Calculated properties

LiSnBr3 in P21/m by GGA-PBEsol → V/N 31 Å3/atom
hexagonal RuSn₈ intermetallic in No. 189 by r²SCAN → V/N 26 Å3/atom